Calculated properties

## InGaZnO₄ (amorphous, low density, 5.53 g/cm³), Zn atom (bonded to 4 O; 3.85 Å from the defect) at interstitial H (charge +1; as a hydroxyl; nearest metals In at 2.6 Å, Ga at 2.6 Å, In at 3.0 Å, Ga at 3.0 Å and Zn at 3.5 Å)
LAK on r²SCAN geometries results
remark: such values missed their lab check; a learned potential made the glass; includes a lasting rearrangement of the glass; the sign means little, as η is near 1
⁶⁷Zn C_Q: -21.4 MHz